First-principles data

When zircon ScVO4 (-3.6% uniaxial strain parallel to [001]) is calculated with TPSS, the median ħω of optical transitions is 6.691 eV.
When K2Al2Se3S in Pm is calculated with r²SCAN, the median ħω of optical transitions is 7.025 eV.
When Al4As3Sb in I212121 is calculated with HSE06, the median ħω of optical transitions is 5.027 eV and the energy relative to the ordered P-4m2 structure is -3.427 meV per atom.
When CsMg4N2As in P4/mmm is calculated with PBEsol, the median ħω of optical transitions is 3.900 eV.
When AuRhO2 in R-3m (+1.8% shear strain between [1-100] and [0001]) is calculated with mBJ, the median ħω of optical transitions is 4.349 eV.
When cubic Ag3PO4 (under biaxial strain of +2.25% in the (001) plane) is calculated with BEEF-vdW, the median ħω of optical transitions is 6.878 eV, the energy relative to the unstrained structure is 3.156 meV per atom and the direction-averaged in-plane stress σ_ip (positive for tension) is 1.662 GPa.
When Cs2NaSbF6 in Fm-3m is calculated with PBEsol, the median ħω of optical transitions is 10.81 eV.
When TiSnPtSe6 in P3m1 (-1% uniaxial strain along [1-100]) is calculated with r2SCAN+D3(BJ), the median ħω of optical transitions is 2.575 eV, the energy relative to the unstrained structure is 0.842 meV per atom and the longitudinal stress in uniaxial tension (+) or compression (−) is -1.150 GPa.
We ran PBEsol on NaLi2AcP2 in P-3m1 (+0.8% uniaxial strain along [0001]) and found that its median ħω of optical transitions is 3.471 eV, its energy relative to the unstrained structure is 0.284 meV per atom and its longitudinal stress in uniaxial tension (+) or compression (−) is 0.656 GPa.
We ran HSE06+BSE on InAl3As3P in Amm2 (+4.5% shear strain between [100] and [001]) and found that its median ħω of optical transitions is 4.292 eV.
We ran PBEsol on Rb2TeO2F4 in I4/m (-1.5% uniaxial strain parallel to [100]) and found that its median ħω of optical transitions is 11.01 eV, its energy relative to the unstrained structure is 0.365 meV per atom and its longitudinal stress in uniaxial tension (+) or compression (−) is -0.252 GPa.
We ran MN15-L on Aurivillius-phase BaBi2Ta2O9 in I4/mmm and found that its median ħω of optical transitions is 7.291 eV.
When Ca2AgCuS2F2 in P-4m2 is calculated with r²SCAN, the median ħω of optical transitions is 6.283 eV.
When Ta2WO8 in P1 (keeping the V2WO8 lattice) is calculated with r²SCAN, the median ħω of optical transitions is 6.968 eV.
When GeTiO3 in Pm-3m is calculated with GW (G0W0@PBE) (remark: doubtful: the step to a band edge, which was taken from another method's bands, may not hold here), the median ħω of optical transitions is 5.803 eV.
We ran r²SCAN on NaBe2Zn2P3 in C2/m (ordered R-3m structure with 67% unlike-atom pairs) and found that its median ħω of optical transitions is 4.779 eV.
When Al2SeSCl2 in Pm is calculated with r2SCAN+D4, the median ħω of optical transitions is 8.090 eV.
When Hf4ZrTiN4O6 in Cm (at 2 GPa) is calculated with PBEsol, the median ħω of optical transitions is 6.555 eV.
We ran PBEsol on Ag2AsOF5 in Imm2 (+1% biaxial strain in the (001) plane) and found that its median ħω of optical transitions is 9.091 eV, its energy relative to the unstrained structure is 0.416 meV per atom and its direction-averaged in-plane stress σ_ip (positive for tension) is 0.713 GPa.
When Li2AgF3 in P-3m1 (under an applied pressure of 3 GPa) is calculated with PBEsol, the median ħω of optical transitions is 7.937 eV.
When ordered Cs0.5K0.5GeP in P3m1 is calculated with HSE06+BSE, the median ħω of optical transitions is 3.692 eV.
We ran DSH on CaHF in P4_222 and found that its median ħω of optical transitions is 12.32 eV.
We ran PBEsol on ordered K0.5Na0.5CuC2 in P4/mmm and found that its median ħω of optical transitions is 4.012 eV.
When Pb2MgWO6 in P2_1/c is calculated with r²SCAN, the median ħω of optical transitions is 6.008 eV.